{"compound": "Ag2SnSe2Te", "space_group": "Cm", "method": "r²SCAN+D3(BJ)-ATM+SOC", "calculated highest occupied to lowest unoccupied eigenvalue gap [eV]": 0.175}
{"compound": "Ba9LaAu4Bi2", "space_group": "C2/m", "system": "far pair", "method": "hybrid DFT (HSE06)", "calculated highest occupied to lowest unoccupied eigenvalue gap [eV]": 0.000}
{"compound": "AgCuHgSnTe4", "space_group": "I-4", "method": "DFT (PBEsol)", "calculated highest occupied to lowest unoccupied eigenvalue gap [eV]": 0.000}
{"compound": "Ga6PAs2Sb3", "space_group": "P3m1", "method": "DFT (LDA)", "calculated highest occupied to lowest unoccupied eigenvalue gap [eV]": 0.000}
{"compound": "Mg3Zn3S4Se2", "space_group": "Cm", "system": "substitutional As on the Se site (As_Se) (next to 2 Mg and 2 Zn), 1 in 6", "method": "DD-r²SCANH", "calculated highest occupied to lowest unoccupied eigenvalue gap [eV]": 2.164, "net spin magnetic moment per cell [μB]": 1, "largest local spin magnetic moment μ_spin [μB]": 0.359}
{"compound": "ordered Cd0.25Hg0.5Zn0.25Te", "space_group": "R3m", "system": "neutral Hg on the Zn site (Hg_Zn), 32-atom cell", "method": "DFT (LDA)", "calculated highest occupied to lowest unoccupied eigenvalue gap [eV]": 0.000}
{"compound": "SnSi2As4", "space_group": "P-42m", "system": "substitutional Bi on the Sn site (Bi_Sn), 1 in 4", "method": "hybrid DFT (HSE06)", "calculated highest occupied to lowest unoccupied eigenvalue gap [eV]": 0.000}
{"compound": "FrAsSe3", "space_group": "P21", "system": "neutral Se on the As site (Se_As), 30-atom cell", "method": "DD-RSH-CAM", "calculated highest occupied to lowest unoccupied eigenvalue gap [eV]": 1.457, "net spin magnetic moment per cell [μB]": 1, "largest local spin magnetic moment μ_spin [μB]": 0.245}